Simulation summary

We ran r²SCAN+rVV10 on WS2 multilayer (6 layers, AbA/BcB/AbA/BcB/CaC/AbA stacking, bottom to top) (site letters run upward through the stack, cations lowercase and anions uppercase) (remark: not checked against measurements) and found that its fraction of the CBM state localized on layer 5 from the bottom is 7 % and its fraction of the CBM state localized on layer 6 from the bottom is 1 %. When a 6-layer stack of BN in Ab Ca Ab Bc Ab Bc stacking (site letters run upward through the stack, cations lowercase and anions uppercase) is calculated with rev-vdW-DF2 with spin-orbit coupling (remark: not checked against measurements), the fraction of the CBM state localized on layer 5 from the bottom is 15 % and the fraction of the CBM state localized on layer 6 from the bottom is 4 %. When a 6-layer WSe2 film with layer sequence AbA CaC AbA BcB AbA BcB (site letters run upward through the stack, cations lowercase and anions uppercase) is calculated with r²SCAN+rVV10 (remark: not checked against measurements), the fraction of the CBM state localized on layer 5 from the bottom is 10 % and the fraction of the CBM state localized on layer 6 from the bottom is 2 %.